Calculated properties

Task: estimate the RPBE//r2SCAN+rVV10 result for tetrakis(ethylmethylamido)hafnium adsorbed on clean ruthenium (0001) surface (1.01 nm² cell) (remark: not checked against measurements; crowded by its periodic images).
Answer: non-dissociative adsorption energy (negative if bound) 0.88 eV

Task: estimate the rev-vdW-DF2//r2SCAN+rVV10 result for MoOCl4 adsorbed on a full inhibitor layer of butanethiol (bound by BuSH → C4H9S* + ½ H2; 5.6 per nm²) on clean TiN (100) facet (1.78 nm² cell) (remark: not checked against measurements; its electronic state is in doubt; the adsorbed precursor is ionized, so this holds only at about one per cell; the reference layer relaxed to a lower form).
Answer: non-dissociative adsorption energy (negative if bound) -0.97 eV

Q: What does r2SCAN+rVV10 give for PCl3 adsorbed on (110)-oriented silicon terminated with one hydrogen per topmost surface atom (1.25 nm² cell) (remark: not checked against measurements)?
A: The non-dissociative adsorption energy (negative if bound) is -0.30 eV.

Q: What does ωB97M-V//r2SCAN+rVV10 give for tetrakis(dimethylamido)hafnium adsorbed on a full inhibitor layer of butanethiol (bound by BuSH + OH* → C4H9S* + H2O; 3.3 per nm²) on amorphous HfO<sub>2</sub> with 6.7×10¹⁴ OH/cm² (1.19 nm² cell) (remark: not checked against measurements; one patch of a glass that a learned potential made)?
A: The non-dissociative adsorption energy (negative if bound) is -0.97 eV.

Task: estimate the HSE06-D3(BJ)//r2SCAN+rVV10 result for MoCl5 adsorbed on a full inhibitor layer of butylphosphonic acid (bound by BuPO3H2 + OH* → PC4H10O3* + H2O; 3.4 per nm²), less one molecule per cell, on amorphous TiO2 with 4.1 OH per nm² (1.46 nm² cell) (remark: not checked against measurements; one patch of a glass that a learned potential made; the reference layer relaxed to a lower form).
Answer: non-dissociative adsorption energy (negative if bound) -1.31 eV

Task: estimate the r2SCAN+rVV10 result for HfCl4 adsorbed on a full inhibitor layer of butylphosphonic acid (bound by BuPO3H2 + OH* → PC4H10O3* + H2O; 5.4 per nm²) on amorphous Al<sub>2</sub>O<sub>3</sub> with 7.2×10¹⁴ OH/cm² (1.11 nm² cell) (remark: not checked against measurements; one patch of a glass that a learned potential made; the reference layer relaxed to a lower form; the slab has a lower form).
Answer: non-dissociative adsorption energy (negative if bound) -0.41 eV

Q: What does r2SCAN+rVV10 give for ethanethiol adsorbed on amorphous SiO<sub>2</sub> with 4.1×10¹⁴ OH/cm² (1.45 nm² cell) (remark: not checked against measurements; one patch of a glass that a learned potential made; the slab has a lower form)?
A: The non-dissociative adsorption energy (negative if bound) is -0.80 eV.

Q: What does HSE06-D3(BJ)//r2SCAN+rVV10 give for tricarbonyl(trimethylenemethane)ruthenium adsorbed on H-terminated Si<sub>0.5</sub>Ge<sub>0.5</sub>(100)-(2×1) (one H per dimer atom) (1.22 nm² cell) (remark: not checked against measurements; one random arrangement of the alloy)?
A: The non-dissociative adsorption energy (negative if bound) is -0.54 eV.

Q: What does rev-vdW-DF2//r2SCAN+rVV10 give for bis(acetylacetonato)dioxomolybdenum adsorbed on (0001) surface of β-Si<sub>3</sub>N<sub>4</sub> with 6.0 OH and 6.0 NH groups per square nanometre (1.50 nm² cell) (remark: not checked against measurements; the slab has a lower form)?
A: The non-dissociative adsorption energy (negative if bound) is -1.21 eV.

Q: What does rev-vdW-DF2//r2SCAN+rVV10 give for H2O adsorbed on a full inhibitor layer of hexafluoroacetylacetone (enol) (bound by Hhfac → C5HO2F6* + ½ H2; 2.0 per nm²) on clean tungsten (110) surface (1.48 nm² cell) (remark: r2SCAN+rVV10 missed its lab check on layers' densities and losses)?
A: The non-dissociative adsorption energy (negative if bound) is -1.00 eV.

Task: estimate the optB88-vdW//r2SCAN+rVV10 result for HfCl4 adsorbed on hydroxylated monoclinic ZrO2(-111), with 4.5 bridging OH per nm² (1.33 nm² cell) (remark: not checked against measurements; includes a rearrangement of the surface).
Answer: non-dissociative adsorption energy (negative if bound) -3.14 eV

Q: What does rev-vdW-DF2//r2SCAN+rVV10 give for bis(ethylcyclopentadienyl)ruthenium adsorbed on a full inhibitor layer of (dimethylamino)trimethylsilane (bound by SiMe3(NMe2) → SiC5H14N* + ½ H2; 2.0 per nm²) on clean molybdenum (110) surface (1.54 nm² cell) (remark: not checked against measurements; the adsorbed precursor has a lower state, perhaps behind a barrier)?
A: The non-dissociative adsorption energy (negative if bound) is -0.67 eV.

Task: estimate the r2SCAN+rVV10 result for SiH2I2 adsorbed on a full inhibitor layer of aniline (bound by aniline → C6H6N* + ½ H2; 5.4 per nm²) on bare Cu(111) (1.48 nm² cell) (remark: not checked against measurements).
Answer: non-dissociative adsorption energy (negative if bound) -0.30 eV